At the r2SCAN level, a Si dangling bond (backed by three Si, a centre of the Pb family) near the interface of SiO₂/Si(001) (0.9 Å into the Si from interface 1, total charge 0, reaction: Si-F + H2O → Si-OH + HF) (remark: one path at one site in one model; the products have a lower arrangement; not checked against measurements) shows a reverse barrier of 0.82 eV. At the RPBE + transition-state theory with a kT/h prefactor level, a germanium dangling bond with three silicon neighbors near the interface between SiO₂ and relaxed Si₀.₇₅Ge₀.₂₅(001) (0.5 Å into the Si0.75Ge0.25 from interface 2, total charge 0, reaction: Ge• + HF → Ge-F + H) (remark: one path at one site in one model; the released atom ends up bonded, not free; not checked against measurements) shows a log10 of the zero-point-corrected forward rate per second (at 125 °C) of -0.4 and a log10 of the zero-point-corrected forward rate per second (at 400 °C) of 5.3. At the HSE06 level, the oxygen self-interstitial adjacent to a tin substitutional on indium in monoclinic IGZO (P2/m) (ordered cation arrangement, at the In site with 6 O nearest neighbours, mean distance 2.19 Å, net magnetization 1 μB in charge state 0 and 0 μB in charge state -1) (remark: one charge is never the lowest (negative U); it has rearranged away from the named sites; the pair isn't bound at some charges; one vibration describes it poorly; such values missed their lab check) shows a Huang Rhys factor (charge 0, from the geometry of charge -1) of 48, an effective phonon energy (charge 0, along the 0/-1 configuration coordinate) of 20 meV, a Huang Rhys factor (charge -1, from the geometry of charge 0) of 54 and an effective phonon energy (charge -1, along the 0/-1 configuration coordinate) of 34 meV. According to rev-vdW-DF2, adsorbed HCO on Ru(0001) bearing 2.9 preadsorbed trimethylenemethane (tmm) units per nm² (1.02 nm² cell, tmm: trimethylenemethane) (remark: an adsorbed state may be short-lived) has a shortest bond from adsorbate C to surface Ru of 2.05 Å, a shortest bond from adsorbate O to surface Ru of 2.08 Å, a C-H bond length within the adsorbate of 1.11 Å and a C-O bond length within the adsorbate of 1.32 Å. According to PBEsol on rescaled r2SCAN geometries, a single O atom inserted into amorphous Ru₅₀Zr₅₀ (single structural model, most stable position, neighboring zirconium atoms at 2.09, 2.14, 2.16 and 2.17 Å, no zero-point correction) (remark: not checked against measurements; a most stable site has a host atom moved to another place, and a lower one may have been missed; a learned potential made the glass) has a solution energy at the most stable site (per atom, from triplet O2 gas) of -5.08 eV. According to HSE06, a carbon substitutional on aluminum in alpha-aluminum oxide (spin magnetic moments of 0 and 1 μB in charge states +1 and 0, respectively) (remark: such values missed their lab check) has an emission width at 0 K (electron capture at charge +1) of 0.79 eV and an emission width at 0 K (hole capture at charge 0) of 0.96 eV. At the CCSD(T)//ωB97X-D3(BJ) level, the gas-phase dissociative electron attachment e⁻ + Al(OEt)3 → Al(OEt)2⁻ + OEt (remark: not checked against measurements; a structure keeps a stray imaginary mode) shows a thermochemical threshold energy at 0 K of 3.40 eV. According to rev-vdW-DF2, the band of the C-O stretch of CO bonded to Ru (the lower in wavenumber of 2 such; one mode per cell) at the reacting site after the step Ru(dmbd)(CO)3 → Ru(dmbd)(CO)2* + CO (dmbd = 2,3-dimethylbutadiene) on β-Si₃N₄(0001) covered with NH₂ (6.0 nm⁻²) and NH (6.0 nm⁻²) (in-plane cell area of 1.5 nm²) (remark: the product may have lower forms) has a mean length of the stretching bonds of 1.172 Å. At the TASK level, interstitial O near the interface of SiO₂ with Al₀.₂₅Ga₀.₇₅N of either polarity (0.4 Å into the amorphous SiO2 from interface 2, the N face, (000-1), of Al0.25Ga0.75N against SiO2, bonded to 1 N + 1 Si at charge +1, bonded to 1 Al + 1 Ga + 1 Si at charge -2) (remark: one site in one model; a metastable level in HSE06; not converged with the cell's size; the same calculation in HSE06 missed its lab check) shows a transition level above valence band of Al0.25Ga0.75N (-1/-2) of 1.61 eV. At the r2SCAN ΔSCF on r2SCAN+rVV10 geometries level, a C atom (in C6H15O3Ti; bonded to 3 H and C; one of 3 alike) of the adsorbed product of the step O-H* + Ti(OEt)4 → O-Ti(OEt)3* + EtOH on hydroxylated anatase TiO₂(001) at a terminal OH coverage of 4.7 nm⁻² (surface concentration Γ = 0.78 nm⁻²) (remark: not checked against measurements; the real surface's full reconstruction is left out; the product may have lower forms) shows a core-level C 1s binding-energy shift (relative to C bonded to 3 H and C in gaseous Ti(OEt)4) of -0.14 eV, an initial-state part of the C 1s shift (relative to C bonded to 3 H and C in gaseous Ti(OEt)4) of 0.73 eV and a final-state (screening) part of the C 1s shift (relative to C bonded to 3 H and C in gaseous Ti(OEt)4) of -0.87 eV. According to ωB97M-V//r2SCAN+rVV10, the ligand transfer F* + AlF(CH3)2 → CH3* + AlF2(CH3), which hands CH3 to a top Si atom (originally bonded to 3 O and 1 F) on α-cristobalite SiO2(101) with 4.9 F per nm² (1.63 nm² cell) (remark: not checked against measurements) has an adsorption energy before reaction (negative if bound) of -0.59 eV, a reaction energy (from the separated reactants to the separated products) of -0.63 eV, a reaction energy (from the separated reactants to the adsorbed products, before desorption) of -1.22 eV and a desorption energy of the gaseous product of 0.59 eV. According to finite-field PBEsol, those unreacted Si-H bonds that were held in place (7 per cell) around the step Si-H* + Si(nPr)(OMe)3 → Si-Si(nPr)(OMe)2* + MeOH on dimerized Si(100) slab (2×1 reconstruction, one terminal H per dimer atom) (in-plane cell area of 1.2 nm²) (remark: not checked against measurements; each bond is taken as a local mode) has a summed infrared intensity of their stretches (before the step, field normal to the surface) of 95 km/mol. According to harmonic transition-state theory on rev-vdW-DF2, the reaction Si3H8* + F* → SiH3SiH2SiH2* + HF* on Mo/Si-terminated tetragonal MoSi2(110) (remark: this method missed its lab check on barriers; a bond is so stretched that an adsorbate may be little more than its pieces) has a log10 of the backward rate constant in s⁻¹ (300 °C, per site at unit coverages) of 9.2. At the HSE06 level, Se on O's site in bixbyite In2O3 (Ia-3) (charge +1, spin 1/2, about C1 symmetry, nucleus: O with 4 In at 2.13 to 2.27 Å, 3.19 Å from the atom with the most spin) (remark: this charge is never the stable one) shows an isotropic ¹⁷O hyperfine coupling a of -23.6 MHz, an axial ¹⁷O hyperfine coupling b (A∥ = a + 2b) of -8.85 MHz, a quadrupole coupling eQVzz/h of ¹⁷O of -2.15 MHz, a field-gradient asymmetry η of 0.55, a net spin on the atom (in its Voronoi cell) of 0.054 electrons and a net s spin on the atom (in its PAW sphere) of 0.003 electrons. According to HSE06-D3(BJ)//r2SCAN+rVV10, the reaction N2H4(g) → NH2* + NH2* (dissociative adsorption; NH2 goes to the In rest atom and NH2 to the In adatom) at an adatom and the nearest rest atom (bare In and bare In) on clean InN(0001)-2×2 with In adatoms (1.30 nm² cell) (remark: not checked against measurements; its electronic state is in doubt) has an adsorption energy before reaction (negative if bound) of -2.02 eV and a reaction energy (from the separated reactants to the product) of -3.61 eV. According to PBE0-D3(BJ)//ωB97X-D3(BJ), the gas-phase ligand exchange MoH2(EtCp)2 + Al(CH3)3 → MoH(EtCp)2(CH3) + AlH(CH3)2 (remark: not checked against measurements) has a reaction enthalpy at 298 K of 85.4 kJ/mol. At the optB88-vdW//rev-vdW-DF2 level, the reaction CH2C* → CHC* + H* on Al-terminated Ni2Al3(10-11) (remark: not checked against measurements) shows a reaction energy (each species adsorbed separately) of 0.54 eV. At the harmonic transition-state theory on r2SCAN+rVV10//rev-vdW-DF2 level, the reaction AlH(N(CH3)2)2* → Al(N(CH3)2)2* + H* on Al-terminated D023-ZrAl3(110) (remark: the same calculation in rev-vdW-DF2 missed its lab check on barriers) shows a log10 of the forward rate constant in s⁻¹ (200 °C) of 9.3, a log10 of the forward rate constant in s⁻¹ (300 °C) of 10.1, a log10 of the forward rate constant in s⁻¹ (400 °C) of 10.7, a log10 of the backward rate constant in s⁻¹ (300 °C, per site at unit coverages) of 11.4 and a log10 of the reaction probability per collision from the gas (300 °C) of 0.0. According to HSE06 on r2SCAN geometries, As on Ga's site at the Ga core of the Lomer edge dislocation in GaAs (F-43m) (Burgers vector 1/2⟨110⟩, line along ⟨110⟩, glide plane (001), core structure: 5/7 ring, one defect per 16.0 Å of line) (remark: not checked against measurements; the crystal between the cell's cores is strongly sheared) has a most stable charge state (at the core, Fermi level 47% of the way up the gap) of 2 e, a most stable charge state (in the bulk, Fermi level 47% of the way up the gap) of 1 e, a transition level above the bulk valence band (+2/+1, in the bulk) of 0.50 eV and a transition level above the bulk valence band (+1/0, in the bulk) of 0.86 eV. According to RPBE//rev-vdW-DF2, the dissociation step *CCN → *CN + *C on the (111) facet of NiSi terminated by both Ni and Si (remark: not checked against measurements; the surface itself rearranges) has a reaction energy (each species adsorbed separately) of 0.56 eV. At the r2SCAN ΔSCF on r2SCAN+rVV10 geometries level, an I atom (in HISi; bonded to Si) of reacted SiH2I2 (split into H3IO2Si (with H2O2 from the slab, with no bond to the surface), H (on Ge) and I (on Ge)) on OH/H-terminated Ge(100)-(2×1) (one of each per dimer, all OH on the same side of the dimer row) (surface concentration Γ = 0.78 nm⁻²) (remark: not checked against measurements; other products may be lower) shows a core-level I 3d5/2 binding-energy shift (relative to I bonded to Si in gaseous SiH2I2) of -1.78 eV, an initial-state part of the I 3d5/2 shift (relative to I bonded to Si in gaseous SiH2I2) of -0.63 eV and a final-state (screening) part of the I 3d5/2 shift (relative to I bonded to Si in gaseous SiH2I2) of -1.15 eV. At the RPBE//rev-vdW-DF2 level, the reaction Ni(CH2CHCH2)(Cp)* → Ni(Cp)* + CH2CHCH2* on Ni-terminated δ-Ni2Si(100) (axes b < a < c) precovered with 1.9 CH2CHCH2 per nm² (in-plane cell area 1.05 nm²) (remark: the layer rearranges into a higher form than its reference, and a lower one may exist; no saddle was found on the path) shows an energy of the proposed path's top relative to the gas-phase reactant of 0.90 eV. According to r2SCAN ΔSCF on r2SCAN+rVV10 geometries, an N atom (in N2; bonded to N) of reacted N2O (split into N2 (on Pt) and O (on Pt)) on bare Pt(111) (coverage 0.94 per nm²) (remark: not checked against measurements; other products may be lower) has a core-level N 1s binding-energy shift (relative to N bonded to N and O in gaseous N2O, after adding the adsorbate-free surface's work function) of -7.42 eV, an initial-state part of the N 1s shift (relative to N bonded to N and O in gaseous N2O, after adding the adsorbate-free surface's work function) of -2.51 eV and a final-state (screening) part of the N 1s shift (relative to N bonded to N and O in gaseous N2O, after adding the adsorbate-free surface's work function) of -4.91 eV. According to LAK on r2SCAN geometries, an O atom (bonded to 2 In and 2 Zn; 3.27 Å from the defect) at interstitial H (charge -1; as H on metal; nearest metals Zn at 1.8 Å, In at 2.0 Å, In at 2.1 Å, Zn at 2.9 Å and Zn at 2.9 Å) in amorphous In-Zn oxide (In:Zn = 1:2) (remark: such values missed their lab check; a learned potential made the glass; usually not the lowest form at this charge; includes a lasting rearrangement of the glass) has a quadrupole coupling C_Q of ¹⁷O of 1.64 MHz. At the DD-PBE0 on HSE06 geometries level, the oxygen self-interstitial adjacent to a zirconium substitutional on gallium in monoclinic gallium(III) oxide (charge 0, spin 1/2, on the Ga site with 6 O at a mean 2.00 Å, about C1 symmetry, nucleus: O with 3 Ga at 1.84 to 1.94 Å, 2.19 Å from the atom with the most spin) (remark: this charge is never the stable one) shows an isotropic ¹⁷O hyperfine coupling a of -45.9 MHz, an axial ¹⁷O hyperfine coupling b (A∥ = a + 2b) of -22.4 MHz, a quadrupole coupling eQVzz/h of ¹⁷O of 4.66 MHz and a net spin on the atom (in its Voronoi cell) of 0.123 electrons. According to r2SCAN+rVV10 on rescaled r2SCAN geometries, oxygen trapped by the silicon vacancy in hexagonal vanadium disilicide (P6₂22) (relative to the vacancy-free host, O adjacent to 1 Si and 2 V, H₂O as O source and H₂ as by-product, pure Si as reservoir for the removed Si) (remark: not checked against measurements) has a solution energy (without zero-point energy) of 2.88 eV and a solution energy (with zero-point energy from r2SCAN) of 2.66 eV. According to r2SCAN-D4/SMD//B3LYP-D4 with no outer waters, the aqueous conversion of [TiF(OH)3(H2O)2]⁻ (distorted octahedral, doublet) to [TiF(OH)3(H2O)]⁻ (trigonal bipyramidal, doublet) (atom balance closed with H2O(liq)) (remark: not checked against measurements) has a standard Gibbs energy change at 25 °C of 1.5 kJ/mol. According to DD-RSH-CAM, a manganese substitutional on titanium in rhombohedral BTO (R3m) (remark: a further charge may be stable; this method missed its lab check) has a highest stable charge of 3 e. According to rev-vdW-DF2, a PtSSe/SnS₂ van der Waals bilayer midway between AbC AbC and AbC BcA stacking, upper PtSSe layer with S facing SnS₂, Se facing vacuum and Pt in between (bottom-up stacking notation, uppercase anions, strained into a commensurate 1×1 cell) (remark: not checked against measurements; sensitive to the choice of valence shells) has an energy relative to AbC AbC stacking of 30.38 meV per unit cell and an interlayer spacing between the facing atomic planes of 2.951 Å. According to DD-RSH-CAM, an aluminum substitutional on silicon in zircon-type ZrSiO₄ has a displacement of the Al atom from the lattice site (charge +1) of 0.26 Å. At the r2SCAN+rVV10 level, a single Co adatom on 1 ML pseudomorphic Rh/Ir(111) (remark: not checked against measurements; the added element's arrangement is assumed) shows a hopping diffusion barrier in the easiest direction of 0.152 eV. At the LC-ωPBE-D3(BJ)/SMD//B3LYP-D4 level, aqueous HF-assisted peracetic acid oxidation of the Si-H bond of Si(GeH₃)₃-H, a cluster model for SiGe (one-step oxidation mechanism, with 3 additional explicit waters, etchant as a preformed complex at 1 M) (remark: this method missed its lab check) shows a Gibbs energy barrier at 25 °C (largest rise from the reactants or any minimum reached first) of 155.4 kJ/mol and a log10 of the Eyring rate per bond in s⁻¹ (25 °C, 1 mol/L of preassociated etchant) of -14.4.